Within r2SCAN+rVV10 with HSE06 band edges, the point defect Br_Se in orthorhombic Ba2AsSe3Br (Pnma, orthorhombic) (Wyckoff position 8d at (0.21, 0.0, 0.42)) is found to have a transition level above valence band (+1/0) of 0.98 eV, a transition level below conduction band (+1/0) of 1.61 eV, a transition level above valence band (0/-1) of 1.45 eV and a transition level below conduction band (0/-1) of 1.15 eV.

Within r2SCAN with HSE06 band edges, the point defect Zn_Sr in trigonal Zn2SrAs2 (P-3m1, trigonal) (remark: further charges may be stable) is found to have a transition level above valence band (0/-2) of 1.00 eV and a transition level below conduction band (0/-2) of 0.14 eV.